Calculated properties

Calculations on Na2Fe3P2Cl2 (space group C2/c) with DFT (PBEsol) yield an electronic DOS in a window of about ±0.4 eV centered on the Fermi energy of 0.683 states/eV per atom, a spin polarization P close to the Fermi level of -67.93 % and a maximum local spin moment of 2.081 Bohr magnetons. With DFT (LDA), we obtain for TaNbN2 (space group Imm2) an electronic DOS in a window of about ±0.4 eV centered on the Fermi energy of 0.100 states/eV per atom. With DFT (PBE), we obtain for rhombohedral Ge$_{2}$S$_{3}$Te (space group No. 166) an electronic DOS in a window of about ±0.4 eV centered on the Fermi energy of 0.348 states/eV per atom. Calculations on NbW2MoSe8 (space group Pmm2) (+1% uniaxial strain along [001]) with rev-vdW-DF2 (remark: doubtful: the average over energy may be far from the value at the Fermi level itself, and can even change the other way) yield an electronic DOS in a window of about ±0.4 eV centered on the Fermi energy of 0.268 states/eV per atom. Calculations on trigonal Ge$_{2}$Sn$_{5}$C$_{5}$ (space group No. 156) (under an applied pressure of 1 GPa) with optB86b-vdW yield an electronic DOS in a window of about ±0.4 eV centered on the Fermi energy of 0.276 states/eV per atom. Calculations on orthorhombic aluminum arsenide (AlAs) (space group No. 63) with DFT (PBEsol) yield an electronic DOS in a window of about ±0.4 eV centered on the Fermi energy of 0.355 states/eV per atom and a ΔE relative to the ZB phase of 201.3 meV/atom. Calculations on tetragonal V$_{5}$B$_{2}$Si (space group No. 140) (uniaxially strained by -2% along [110]) with DFT (r2SCAN) yield an electronic DOS in a window of about ±0.4 eV centered on the Fermi energy of 0.394 states/eV per atom, a strain-induced change in total energy of 6.099 meV/atom and a σ$_{uniaxial}$ (tensile > 0) of -8.900 GPa. With PBE+rVV10L, we obtain for hexagonal hafnium tantalum niobium nitride (HfTaNb$_{2}$N$_{4}$) (space group No. 187) (ordered, space group P$\bar{6}$m2, 40% unlike pairs) an electronic DOS in a window of about ±0.4 eV centered on the Fermi energy of 0.247 states/eV per atom. With DFT (PBE), we obtain for Zr3Mo3CN5 (space group P3m1) an electronic DOS in a window of about ±0.4 eV centered on the Fermi energy of 0.543 states/eV per atom. Calculations on Si8CGe7 (space group Amm2) with GFN1-xTB (tight binding) yield an electronic DOS in a window of about ±0.4 eV centered on the Fermi energy of 0.084 states/eV per atom. Calculations on tetragonal palladium selenide (PdSe) (space group No. 84) with SCAN (remark: doubtful) yield an electronic DOS in a window of about ±0.4 eV centered on the Fermi energy of 0.154 states/eV per atom. With PBE+D3(BJ), we obtain for trigonal tungsten tin sulfide (WSnS$_{4}$) (space group No. 164) (at the lattice parameters of WReS$_{4}$) an electronic DOS in a window of about ±0.4 eV centered on the Fermi energy of 0.242 states/eV per atom. Calculations on hexagonal zirconium aluminum carbide (Zr$_{3}$Al$_{3}$C$_{5}$) (space group No. 194) (uniaxially strained by -0.5% along [1$\bar{1}$00]) with DFT (PBE) yield an electronic DOS in a window of about ±0.4 eV centered on the Fermi energy of 0.094 states/eV per atom, a strain-induced change in total energy of 0.372 meV/atom and a σ$_{uniaxial}$ (tensile > 0) of -1.853 GPa. Calculations on tetragonal BaLaCuBO$_{5}$ (space group No. 100) (+3% [001]/[100] shear strain) with DFT (PBEsol) yield an electronic DOS in a window of about ±0.4 eV centered on the Fermi energy of 0.102 states/eV per atom, a strain-induced change in total energy of 1.554 meV/atom and a shear stress σ$_{s}$ of 1.300 GPa. With DFT (PBE), we obtain for tetragonal intermetallic Fe$_{7}$Co$_{3}$Pd$_{3}$Ni (space group No. 99) (+3.6% biaxial strain parallel to (001), zero out-of-plane strain) (remark: doubtful: the average over energy may be far from the value at the Fermi level itself, and can even change the other way) an electronic DOS in a window of about ±0.4 eV centered on the Fermi energy of 0.962 states/eV per atom and a spin polarization P close to the Fermi level of -68.87 %. Calculations on trigonal titanium vanadium aluminum carbide (Ti$_{3}$V$_{3}$Al$_{2}$C$_{4}$) (space group No. 156) (at the lattice parameters of Ti$_{3}$Nb$_{3}$Al$_{2}$C$_{4}$) with DFT (PBEsol) yield an electronic DOS in a window of about ±0.4 eV centered on the Fermi energy of 0.441 states/eV per atom.